r2SCAN run on AlRh₂O₆ (P4₂/mnm) finished: total magnetic moment per atom = 0.00 μB/atom
r2SCAN run on CrPd₆Au₅ (Immm) finished: total magnetic moment per atom = 0.00 μB/atom
r²SCAN+rVV10 run on Cu₂Se₃O₆ (P1̄) finished: total magnetic moment per atom = 0.00 μB/atom
r2SCAN run on La₂CoRuAl₆ (Fm3̄m) finished: total magnetic moment per atom = 0.03 μB/atom
r2SCAN run on TiNi₁₂ (I4/mmm) finished: total magnetic moment per atom = 0.47 μB/atom
r²SCAN+U run on NaScVCl₆ (P3̄1c) finished: total magnetic moment per atom = 0.33 μB/atom
r²SCAN+U+rVV10 run on Mn2PdI6 (P-31m) finished: total magnetic moment per atom = 0.00 μB/atom
r2SCAN run on Pt₂FeGa (I4/mmm) finished: total magnetic moment per atom = 0.87 μB/atom
r²SCAN+rVV10 run on In2GaNpCl6 (R3) finished: total magnetic moment per atom = 0.40 μB/atom
r2SCAN run on Ba₃LaCd₄ (P4/mmm) finished: total magnetic moment per atom = 0.03 μB/atom
r2SCAN run on Sc₂MgZnGa₂ (P6̄m2) finished: total magnetic moment per atom = 0.00 μB/atom
r²SCAN+U run on Pu₃O₅N (C2/c) finished: total magnetic moment per atom = 1.22 μB/atom